1. Rh(111) with a top layer of composition Rh0.75Pb0.25: RPBE (remark: the added element's arrangement is assumed) work function Φ 4.12 eV
2. α-cristobalite SiO2(101) with 4.9 single silanols per nm², reaction O-SiMe2(NMe2)* + NH2 → O-SiMe(NMe2)(CH2)* + NH3 (hydrogen abstraction by a radical; following O-H* + SiMe2(NMe2)2 → O-SiMe2(NMe2)* + HNMe2; the grafted Si is bonded to one O of the surface), 1.63 nm² cell: transition-state theory on ωB97M-V//r2SCAN+rVV10 (remark: not checked against measurements; depends on whether the radical takes a hydrogen bond) log10 k_ads→TS (k in s⁻¹) at 300 °C 7.6
3. TaF5 adsorbate on a clean TiO2(101) substrate (anatase phase), coverage 0.86 × 10¹⁴ cm⁻², molecular state: r2SCAN+rVV10 (remark: not checked against measurements; counts from the monomer, though the vapour can be largely dimers) energy of adsorption, negative when adsorption is favorable -2.28 eV
4. clean Ru(0001), reaction [C2H3O2]* + Ru(EtCp)(dmpd) → dmpd* + [C2H3O2]Ru(EtCp)* (Ru(EtCp)(dmpd) = (2,4-dimethylpentadienyl)(ethylcyclopentadienyl)ruthenium) at a full inhibitor layer of acetic acid (bound by AcOH → C2H3O2* + ½ H2; 7.6 per nm²), less one molecule per cell,, 10 Pa gas pressure, 1.57 nm² cell: transition-state theory on rev-vdW-DF2//r2SCAN+rVV10 (remark: not checked against measurements; from a constrained structure, not a true saddle; with estimated vibrations) log10 of the first-order rate constant for reaction of the adsorbed species, in s⁻¹, at 250 °C -32.9
5. amorphous multicomponent oxide with In, Ga and Zn cations in a mole ratio of 1:2:1, O atom (bonded to 2 Ga and 1 Zn; 3.17 Å from the defect) at interstitial H (charge -1; as a hydroxyl; nearest metals Ga at 2.5 Å, Ga at 2.6 Å, Ga at 2.6 Å, In at 2.7 Å and Ga at 3.4 Å): LAK on r2SCAN geometries (remark: such values missed their lab check; a learned potential made the glass; metals trap two of the electrons, and in HSE06 such forms are almost never as stable as charge +1; includes a lasting rearrangement of the glass) C_Q (e²qQ/h) of ¹⁷O 3.94 MHz
6. Co(0001) (FM state) with Sb on one Co site 4.0 Å deep: BEEF-vdW on rescaled rev-vdW-DF2 geometries (remark: the same calculation in rev-vdW-DF2 missed its lab check on pure metals) E_f(Sb_Co) vs. SbH3(g) − 3/2 H2(g) and FM solid Co -0.56 eV
7. amorphous InGaO_x (In/Ga = 3/1), O atom (bonded to 3 In and 1 Ga at 1.87 to 2.26 Å), quenched, defect-free, sample ID 4: HSE06 on r2SCAN geometries (remark: such values missed their lab check; a learned potential made the glass) C_Q (e²qQ/h) of ¹⁷O -2.09 MHz
8. polar orthorhombic (Pca21) ZrO2 with Ba on 3.12% of the cation sites and compensating vacancies on 1.56% of the O sites, (111) layer biaxially strained by -3%, one Zr31BaO63 quasirandom cell, no configurational averaging: DFT (LDA) (remark: not checked against measurements) tr(ε^S)/3 (static, relative) 24.0, through-thickness static dielectric constant at fixed strain 25.3, mean high-frequency relative permittivity 5.50, εa at fixed strain (static, long axis) 20.1, ε22^S (static) 23.7, εc at fixed strain (static, polar axis) 28.2